DFT results

| Compound | Space group | System | Functional | Remark | Result |
|---|---|---|---|---|---|
| alpha-HGaO2 | Pnma | (010) surface plane, 4.5 Å slab | LDA | doubtful: it includes the strain energy of another functional's geometry | surface energy per unit area 2.13 J/m2 |
| perovskite KMgF3 | Pm-3m | - | PBE0 | - | computed largest gap near E_F 10.37 eV; computed occupied-unoccupied gap 10.37 eV |
| Mg2CdZnO4 | P3m1 | (11-20) surface plane, 8.4 Å slab | PBE | - | conduction band minimum below the vacuum level 4.10 eV |
| TaWS4 | P-3m1 | neutral S-on-W antisite, 36-atom cell | LDA | - | electronic DOS in a window of about ±0.4 eV centered on the Fermi energy 0.422 states/eV per atom |
| CoNi3Si8 | Cmmm | neutral vacant Ni site (site 1 of 2), calculated in a cell of 24 atoms | r2SCAN | - | electronic DOS in a window of about ±0.4 eV centered on the Fermi energy 0.225 states/eV per atom |
| Nb2CN | Pm | B substituting for C (site 1 of 3), 1 in 6 | PBEsol | - | electronic DOS in a window of about ±0.4 eV centered on the Fermi energy 0.421 states/eV per atom |
| Y3LuO6 | R3 | - | HSE06@PBE | - | computed band gap E_g 6.31 eV |
| GaPO4 | I-4 | (100) surface plane, 7.5 Å slab | HSE06@PBE | - | valence band maximum below the vacuum level 9.82 eV |